First-principles data

With vdW-DF2, we obtain for adsorbed WOCl4 on the NH-terminated TiN(111) surface, with NH groups occupying all of the next N positions (coverage 1.08 per nm², intact) (remark: not checked against measurements; an idealized termination) an adsorbate binding energy E_b (more negative = stronger binding) of -1.83 eV.
With RPBE//r2SCAN+rVV10, we obtain for the etch step SF4(g) → 2 F (each on 1 Al) + SF2 (on 1 N), with the surface's Al-N formed, and Al-N parted (SF4 breaking its S-F bond) on AlN(10-10) (clean surface) (0.93 nm² cell) (remark: not checked against measurements; crowded by its periodic images) an E(product) − E(separated reactants) of -4.77 eV.
With optB88-vdW//rev-vdW-DF2, we obtain for the reaction Cu(hfac)(cod)* → Cu(CF3C(O)CC(CF3)O)(cod)* + H* on Al-terminated θ-CuAl2(001) precovered with 3.8 CH3 per nm² (1.83 nm² cell, cod: 1,5-cyclooctadiene, hfac: hexafluoroacetylacetonate) (remark: the same calculation in rev-vdW-DF2 missed its lab check on clean surfaces' barriers; the surface itself rearranges; the search may have missed a lower arrangement of the layer; the clean surface was searched harder than the layer; the clean surface's value is doubtful; it binds differently on the clean surface) a transition-state energy relative to that on the clean surface, both referenced to the gas phase of 0.21 eV.
With r2SCAN+rVV10//rev-vdW-DF2, we obtain for Rh(CH2CHCH2)(CO)2* + O* → Rh(CO)2* + CH2CH(CH2)O* over Rh(211) at an O precoverage of 7.5 per nm² (1.07 nm² cell) (remark: the same calculation in rev-vdW-DF2 missed its lab check on clean surfaces' barriers; the layer rearranges into a higher form than its reference, and a lower one may exist; the barrier may be too low, as DFT didn't follow the whole path; DFT didn't follow the whole path; the slab's lower magnetic state isn't used) an activation barrier with respect to the separately adsorbed reactants of 1.75 eV.